Calculated properties

1. bare RuAl(110), surface Ru atom (bonded to 6 Al and 4 Ru, and to Zn of the adsorbate; 0.1 Å above the adsorbate-free surface's top heavy atom; one of 2 alike) beside intact adsorbed ZnMe2, coverage 1.00 per nm²: PBEsol ΔSCF on r2SCAN+rVV10 geometries (remark: its lab check passed, but had no case like this; at best metastable, as a reacted form is lower) core-level Ru 3d5/2 binding-energy shift (relative to the substrate's own line) 0.13 eV
2. reaction Ti(N(CH3)2)2Cl2(g) + 15/4 [AlH(CH3)2]2(g) → Al3Ti(s) + 2 Al(N(CH3)2)(CH3)2(g) + 2 Al(CH3)2Cl(g) + 1/2 AlH2(CH3)(g) + 13/2 CH4(g): RPBE//rev-vdW-DF2 (remark: this method missed its lab check, putting depositions too far uphill) electronic reaction energy -3.05 eV, reaction free energy with each gas at 1 bar (200 °C) -6.29 eV, reaction free energy with each gas at 1 bar (300 °C) -7.01 eV, reaction free energy with each gas at 1 bar (400 °C) -7.71 eV
3. rupture of the Si–N linkage of Si(NHSiH₃)(NH₂)₂–NH₂ (a molecular model of silicon nitride) by HF and H₃O⁺ acting together in water, reactants plus 3 explicit H2O, preformed etchant complex conc. 1 M, associative mechanism: LC-ωPBE-D3(BJ)/SMD//B3LYP-D4 (remark: this method missed its lab check; in ωB97M-V/SMD it lies below a neighboring minimum, so is no barrier from that side) Gibbs energy of the second transition state relative to the separated reactants (2 H transfers, 25 °C) -65.0 kJ/mol
4. bulk InAs (F-43m) in which Si substitutes for 6.25% of the As (N_Si = 1.1×10²¹ cm⁻³), non-SOC calculation, ordered array of charge-neutral dopants, undoped r2SCAN+rVV10 cell parameters: TASK on r2SCAN geometries (remark: the same calculation in HSE06 missed its lab check) rise of the absorption edge 0.583 eV, optical effective mass of the holes 0.468 m_e, unscreened plasma energy 1.81 eV
5. near-interface oxygen vacancy in a-HfO₂/a-InGaZn₄O₇, distance to interface 1 = 6.7 Å, in a-InGaZn₄O₇, neighbors 2 × Ga, 1 × Zn, EF − E_VBM(a-InGaZn₄O₇) = 0, μ from the O₂ molecule: HSE (remark: one site in one model; not converged with the cell's size; a lower structure may be missing; not checked against measurements) formation energy (charge +2) -2.32 eV
6. In-doped AlN in the planar-constrained layered hexagonal phase (25% overall cation substitution, dopants only in every other (0001) plane), relaxed lattice, Al₃₆In₁₂N₄₈ simulation cell: GGA-PBEsol (remark: not checked against measurements) lattice constant a 3.414 Å, lattice constant c 4.417 Å
7. nickel monoaluminide (space group Pm3̄m), V_Ni–Cl complex: PBEsol on rescaled r2SCAN geometries (remark: not checked against measurements; the small cell strains the interstitial, raising its energy) log10 of the vacancies per host atom needed to trap half of the Cl (100 °C) -42.5, log10 of the vacancies per host atom needed to trap half of the Cl (400 °C) -23.8, log10 of the vacancies per host atom needed to trap half of the Cl (800 °C) -15.2
8. surface reaction CHC(ads) → CH(ads) + C(ads) on Ru/Si-terminated, CsCl-structured RuSi(110): RPBE//rev-vdW-DF2 (remark: not checked against measurements) reaction energy (each species adsorbed separately) 0.80 eV
9. Na substituting for Ta in amorphous Ru₅₀Ta₅₀, mean value over the sites sampled: RPBE on r2SCAN geometries (remark: not checked against measurements; a learned potential made the glass; some hops differ from the host atom's; only 1 site gave a value; sites were chosen for an easy hop of the host's atom) binding energy to a neighbouring Ta vacancy (positive if they attract) 0.22 eV
10. TaN (space group P-6m2), F trapped at a vacancy of Ta, F next to 2 Ta and 4 N: r2SCAN+rVV10 on rescaled r2SCAN geometries (remark: not checked against measurements) binding energy of interstitial F to the vacancy (positive if they attract, without zero-point energy) 3.50 eV, binding energy of interstitial F to the vacancy (positive if they attract, with zero-point energy from r2SCAN) 3.52 eV
11. one Sb adatom on free-standing monolayer 1H-MoS₂ with a 21.8° pentagon/heptagon tilt grain boundary (S-S bonded), adsorption geometry, 120-atom sheet under periodic boundary conditions: HSE06+rVV10 on r2SCAN+rVV10 geometries (remark: the cell has a second, opposite boundary) highest filled level relative to the vacuum (on the atom's side) -5.55 eV, lowest empty level relative to the vacuum (on the atom's side) -5.16 eV
12. H migration in bulk Rh: RPBE (remark: the same calculation in r2SCAN missed its lab check) activation energy including any defect formation 0.37 eV
13. amorphous mixed oxide of indium, gallium and zinc in the atomic proportions 1:1:2, In atom (bonded to 6 O; 3.63 Å from the defect) at interstitial H (charge -1; as H on metal; nearest metals Zn at 1.7 Å, Zn at 1.9 Å, In at 2.2 Å, Zn at 2.7 Å and Ga at 3.5 Å): HSE06 on r2SCAN geometries (remark: such values missed their lab check, which had only other elements; a learned potential made the glass; usually not the lowest form at this charge) quadrupole coupling C_Q of ¹¹⁵In -305 MHz
14. isolated Sb⁰–Cs⁰ atom pair, collision: head-on, energy: CM frame, electronic state: lowest found: scalar-relativistic PBE0 (remark: not checked against measurements) distance of closest approach (at 1000 eV) 0.747 Å, distance of closest approach (at 3000 eV) 0.536 Å
15. hydroxylated α-Al₂O₃(0001) surface with 15.3 bridging OH groups per nm², Hf atom (bonded to 4 Br, and to 3 O of the surface) of intact adsorbed HfBr4, adsorbed at a surface density of 0.73 × 10¹⁴ per cm²: HSE06 ΔSCF on r2SCAN+rVV10 geometries (remark: not checked against measurements; less sure for a transition metal in a compound) core-level Hf 4f7/2 binding-energy shift (relative to Hf bonded to 4 Br in gaseous HfBr4) -2.56 eV
16. Σ5 (210)[001] symmetric tilt grain boundary in fluorite CoSi2: PBEsol + Landauer transport (remark: the same calculation in r2SCAN missed its lab check on pure metals' clean boundaries; a lower structure may exist; its magnetic state is unsure) specific resistance 4.88 fΩ m², mean electron reflection probability 79.8 %, Landauer conductance per area 0.1635 ×10¹⁵ S/m²